When silicon-III (+2.4% uniaxial strain along [001]) is calculated with hybrid DFT (HSE06), the energy relative to the unstrained cell is 5.752 meV/atom and the uniaxial stress, positive in tension is 4.338 GPa.